First-principles data

TiTa2WN4 in P3m1
functional: r2SCAN+D3(BJ)-ATM+SOC
enthalpy of formation: -1.23 eV/atom

cubic ZrRhZnIn in #216
functional: GGA-PBEsol
enthalpy of formation: -0.50 eV/atom

SrCuBiS3 in P21/m
functional: HSE
remark: doubtful: it includes the strain energy of another functional's geometry
enthalpy of formation: -0.99 eV/atom

tetragonal ordered CsSrP0.5As0.5 in #99
functional: r²SCAN
enthalpy of formation: -0.97 eV/atom

tetragonal TaPt4Zn3 in #123
functional: PET-MAD-S 1.6 (machine-learned potential)
enthalpy of formation: -0.66 eV/atom

orthorhombic Fe5As in #65
functional: HSE
remark: doubtful: it includes the strain energy of another functional's geometry
enthalpy of formation: 0.05 eV/atom

In4Al2N3AsP2 in R3
functional: GGA-PBEsol
enthalpy of formation: -0.10 eV/atom

monoclinic CdMg3Zn2O6 in #8
functional: DFT-LDA
remark: doubtful: it includes the strain energy of another functional's geometry
enthalpy of formation: -2.08 eV/atom

rhombohedral NaScS2 in #166
functional: DFT-LDA
remark: doubtful: it includes the strain energy of another functional's geometry
enthalpy of formation: -1.88 eV/atom

orthorhombic CoPt2 in #63
functional: r²SCAN
remark: doubtful: it includes the strain energy of another functional's geometry
enthalpy of formation: -0.12 eV/atom

SnGe3 in Cmcm
functional: GGA-PBEsol
enthalpy of formation: 0.03 eV/atom

monoclinic ordered In0.375Ga0.125Al0.5As in #6
functional: vdW-DF2
enthalpy of formation: -0.42 eV/atom

tetragonal YbZn11 in #141
functional: OFR2
remark: doubtful: it includes the strain energy of another functional's geometry
enthalpy of formation: -0.22 eV/atom

orthorhombic Ba2Sr2PBr5 in #71
functional: MACE-MPA-0+D3(BJ) (machine-learned potential)
enthalpy of formation: -2.18 eV/atom

cubic DyAl3 in #221
functional: mBEEF
enthalpy of formation: -0.42 eV/atom

Mg2Ge2Se2STe3 in Cm
functional: WC
remark: doubtful: it includes the strain energy of another functional's geometry
enthalpy of formation: -0.39 eV/atom